SrIrPdGaSn [P4/nmm]; DFT-r2SCAN; Im ε_inter at ħω = 0.5 eV 71; Im ε_inter at ħω = 0.75 eV 37; Im ε_inter at ħω = 1 eV 31; Im ε_inter at ħω = 1.25 eV 25; Im ε_inter at ħω = 1.5 eV 20; Im ε_inter at ħω = 2 eV 13
Sc4AuIn3 [P4/mmm]; DFT-r2SCAN; Im ε_inter at ħω = 0.5 eV 40; Im ε_inter at ħω = 0.75 eV 32; Im ε_inter at ħω = 1 eV 32; Im ε_inter at ħω = 1.25 eV 24; Im ε_inter at ħω = 1.5 eV 17; Im ε_inter at ħω = 2 eV 16
LaPdGa3 [I-4m2]; DFT-r2SCAN; Im ε_inter at ħω = 0.5 eV 41; Im ε_inter at ħω = 0.75 eV 38; Im ε_inter at ħω = 1 eV 27; Im ε_inter at ħω = 1.25 eV 20; Im ε_inter at ħω = 1.5 eV 20; Im ε_inter at ħω = 2 eV 18
BaCoIrP2 [I-4m2]; DFT-r2SCAN; Im ε_inter at ħω = 0.5 eV 18; Im ε_inter at ħω = 0.75 eV 14; Im ε_inter at ħω = 1 eV 17; Im ε_inter at ħω = 1.25 eV 20; Im ε_inter at ħω = 1.5 eV 18; Im ε_inter at ħω = 2 eV 11
Ti4Mo3Pd [Pmmm]; DFT-r2SCAN; Im ε_inter at ħω = 3 eV 18; Im ε_inter at ħω = 5 eV 11
La5Se5S2 [C2/m]; r2SCAN+rVV10; Im ε_inter at ħω = 0.5 eV 4.8; Im ε_inter at ħω = 0.75 eV 4.0; Im ε_inter at ħω = 1 eV 3.4; Im ε_inter at ħω = 1.25 eV 1.3; Im ε_inter at ħω = 1.5 eV 0.58; Im ε_inter at ħω = 2 eV 0.71
Ba2Ni2Au [Immm]; DFT-r2SCAN; Im ε_inter at ħω = 0.5 eV 48; Im ε_inter at ħω = 0.75 eV 33; Im ε_inter at ħω = 1 eV 21; Im ε_inter at ħω = 1.25 eV 19; Im ε_inter at ħω = 1.5 eV 17; Im ε_inter at ħω = 2 eV 16
FePd2Zn [P4/mmm]; DFT-r2SCAN; Im ε_inter at ħω = 0.5 eV 34; Im ε_inter at ħω = 0.75 eV 26; Im ε_inter at ħω = 1 eV 24; Im ε_inter at ħω = 1.25 eV 24; Im ε_inter at ħω = 1.5 eV 23; Im ε_inter at ħω = 2 eV 16
lanthanum dialuminide [P6/mmm]; DFT-r2SCAN; Im ε_inter at ħω = 3 eV 12; Im ε_inter at ħω = 5 eV 9.5
FePdAgAu [P4mm]; DFT-r2SCAN; Im ε_inter at ħω = 0.5 eV 68; Im ε_inter at ħω = 0.75 eV 50; Im ε_inter at ħω = 1 eV 32; Im ε_inter at ħω = 1.25 eV 26; Im ε_inter at ħω = 1.5 eV 21; Im ε_inter at ħω = 2 eV 17
CaNi6Ge4 [P-6m2]; DFT-r2SCAN; Im ε_inter at ħω = 0.5 eV 72; Im ε_inter at ħω = 0.75 eV 61; Im ε_inter at ħω = 1 eV 31; Im ε_inter at ħω = 1.25 eV 22; Im ε_inter at ħω = 1.5 eV 21; Im ε_inter at ħω = 2 eV 20
NbW3Te6Se2 [Pmm2]; r2SCAN+rVV10; Im ε_inter at ħω = 0.5 eV 5.3; Im ε_inter at ħω = 0.75 eV 1.4; Im ε_inter at ħω = 1 eV 0.72; Im ε_inter at ħω = 1.25 eV 0.90; Im ε_inter at ħω = 1.5 eV 3.2; Im ε_inter at ħω = 2 eV 10
EuAgTiO4 [Pbcm]; DFT-r2SCAN; Im ε_inter at ħω = 0.5 eV 2.2; Im ε_inter at ħω = 0.75 eV 2.6; Im ε_inter at ħω = 1 eV 1.1; Im ε_inter at ħω = 1.25 eV 1.1; Im ε_inter at ħω = 1.5 eV 0.96; Im ε_inter at ħω = 2 eV 0.89
Ba4Ag3Ga [Pmm2]; DFT-r2SCAN; Im ε_inter at ħω = 0.5 eV 56; Im ε_inter at ħω = 0.75 eV 37; Im ε_inter at ħω = 1 eV 26; Im ε_inter at ħω = 1.25 eV 20; Im ε_inter at ħω = 1.5 eV 16; Im ε_inter at ħω = 2 eV 8.2
MoNi3Pd3 [P6_3/m]; DFT-r2SCAN; Im ε_inter at ħω = 0.5 eV 116; Im ε_inter at ħω = 0.75 eV 106; Im ε_inter at ħω = 1 eV 78; Im ε_inter at ħω = 1.25 eV 59; Im ε_inter at ħω = 1.5 eV 49; Im ε_inter at ħω = 2 eV 36
NiRhSe4 [P2/m]; r2SCAN+rVV10; Im ε_inter at ħω = 0.5 eV 48; Im ε_inter at ħω = 0.75 eV 42; Im ε_inter at ħω = 1 eV 35; Im ε_inter at ħω = 1.25 eV 29; Im ε_inter at ħω = 1.5 eV 27; Im ε_inter at ħω = 2 eV 21